Ca2Cu4Si3P (space group P4mm), Se_P defect, sublattice concentration 1/4 | MACE-MPA-0 (machine-learned potential) | substitution energy E_sub: -0.19 eV
ordered Ga0.5Al0.5Cl2 (space group P2_1/c), O_Cl defect (site 2 of 4), sublattice concentration 1/16 | LDA (remark: doubtful: it includes the strain energy of another functional's geometry) | substitution energy E_sub: -0.19 eV
In2Al2PSb3 (space group P-4m2), Ge substituting for P, 1 in 4 | LDA | calculated largest energy gap near the Fermi level: 0.272 eV | calculated electronic gap between occupied and empty levels: 0.000 eV
VCo3, (0001) film, about 14 Å thick, with Ni for the outermost Co | PBEsol | avg. NN distance rNN: 2.392 Å | out-of-plane distance between the outermost atoms: 11.93 Å | dNN between a substituted site and the rest of the film: 2.445 Å